compound; space group; case; theory; remark; result; experiment
PbCuIO₆; No. 149; -; DFT-r2SCAN; -; "maximum local magnetic moment 0.99 Bohr magnetons; spontaneous magnetization 0.00 T; energy advantage of parallel spin alignment over the best alternative arrangement -12 meV per magnetic atom"; -
MnTi₂Cl₆; No. 12; -; r2SCAN+U+rVV10; -; "D_calc 2.92 g/cm^3; energy above the convex hull of competing phases 1 meV per atom"; -
RbF₂; No. 139; -; PBE0; -; "maximum local magnetic moment 0.48 Bohr magnetons; spontaneous magnetization 0.00 T; energy advantage of parallel spin alignment over the best alternative arrangement 0.0 meV per magnetic atom"; -
RbAgSe; P4/nmm; -; DFT-HSE06; -; computed direct band gap 1.41 eV; -
Hf₄Ta₃N₈; No. 160; no spin; DFT-r2SCAN; -; heat of formation -1.55 eV per atom; -
RbSrF₃; No. 148; -; GW (G0W0@r2SCAN); -; computed electronic band gap 10.09 eV; -
inverse perovskite Sc₃AlN; -; -; DFT-r2SCAN; -; magnetization M 0.00 μ_B/atom; -
Sm2CuFeO6; P21/c; -; DFT-HSE06; 4f levels left out; computed electronic band gap 1.67 eV; -
ZnMnO₃; No. 161; -; DFT-PBE; -; cell volume per atom 9.7 Å^3/atom; -
Zr2CuZn3; P6/mmm; -; DFT-r2SCAN; -; "D_calc 7.34 g/cm^3; energy above the convex hull of competing phases 45 meV per atom; cohesive energy 3.56 eV per atom; DOS(EF) 0.65 per eV per atom"; -
BiCdO₃; No. 14; -; r2SCAN+D4; -; "D_calc 8.81 g/cm^3; energy above the convex hull of competing phases 12 meV per atom"; -
CsBaTa₂S₆; No. 164; -; DFT-r2SCAN; -; magnetization M 0.00 μ_B/atom; -
EuBiO₄; No. 13; -; DFT-PBEsol; -; f → unoccupied band transition energy within Hubbard-I 5.9 eV; -
VCr₄GaGe₂; No. 140; -; DFT-r2SCAN; -; magnetization M 0.00 μ_B/atom; -
K₄Ag₅O₁₀; No. 10; -; DFT-r2SCAN; -; cell volume per atom 16.8 Å^3/atom; -
KRh4Zn2P2; I4/mmm; -; DFT-r2SCAN; -; "D_calc 6.97 g/cm^3; energy above the convex hull of competing phases 26 meV per atom; cohesive energy 4.25 eV per atom; DOS(EF) 0.36 per eV per atom"; -
Rb₂YTiCl₆; No. 164; -; r2SCAN+U; -; "D_calc 3.00 g/cm^3; energy above the convex hull of competing phases 99 meV per atom"; -
LuAcS₃; No. 63; gap: HSE06, wavelength: 589, thickness: 500; r2SCAN+rVV10; -; computed EP at the smallest direct gap 0.01 eV; -
La₂OS₂; No. 14; -; DFT-r2SCAN; -; "D_calc 5.22 g/cm^3; energy above the convex hull of competing phases -2 meV per atom; cohesive energy 6.32 eV per atom"; -
LaF₃; No. 194; -; DFT-HSE06; -; computed direct band gap 9.47 eV; LaF3 (P-3c1): band gap 9.7 eV
MgBeF₄; No. 31; -; DFT-PBE; -; cell volume per atom 10.7 Å^3/atom; -
orthorhombic perovskite BaUO₃; -; -; DFT-PBE; -; heat of formation -3.04 eV per atom; BaUO3 (phase not stated): formation enthalpy -1690 kJ/mol (single crystal, 298.15 K, selected value from critical review)
Pb2Al3I13; R32; -; DFT-PBE; -; computed electronic band gap 2.89 eV; -
Cu₂SnTe₃; No. 44; -; DFT-HSE06; -; computed direct band gap 0.30 eV; -